Computed values

aqueous [Ge(H$_3$SiO$_4$)$_2$(OH)$_2$] complex, tetrahedral, singlet, ligand bound by 2 O, protonated at O ×6; ligand, in any protonation state: silicate by B3LYP-D4/C-PCM with no outer waters → highest normal-mode frequency (harmonic) 3811 1/cm
aqueous [Pb(C2H4O7P2)(H2O)]²⁻, distorted pyramidal, with the ion at the apex, singlet, ligand bound by 3 phosphoryl O, protonated at alcohol O; ligand, in any protonation state: 1-hydroxyethane-1,1-diphosphonate by B3LYP-D4/C-PCM with no outer waters → highest normal-mode frequency (harmonic) 3806 1/cm